Calculated properties

Calculations on SrEuAg2Cu2Ge4 (space group #21) with PBEsol+U+SOC (remark: doubtful: it includes the strain energy of another functional's geometry) yield an alloy formation enthalpy from the I-4m2 parent compounds SrAgCuGe2 and EuAgCuGe2 of -0.299 meV atom⁻¹.